First-principles data

We ran DFT (PBEsol) on monoclinic KHClI in No. 6 (pressurized to 4 GPa) (remark: without LO-TO splitting) and found that its top zone-centre optical mode is 1197 cm⁻¹.
We ran DFT (PBEsol) on stannite Cu2CdSnSe4 in No. 121 (+4.5% [001] uniaxial strain) (remark: without LO-TO splitting) and found that its top zone-centre optical mode is 220 cm⁻¹.
We ran DFT (r2SCAN) on rhombohedral NaAlPb2O6 in No. 146 (remark: without LO-TO splitting) and found that its top zone-centre optical mode is 626 cm⁻¹.
We ran DFT (r2SCAN) on monoclinic ordered Zn0.5Hg0.5O in No. 15 (-4.5% equibiaxial strain in (001)) (remark: without LO-TO splitting) and found that its top zone-centre optical mode is 628 cm⁻¹.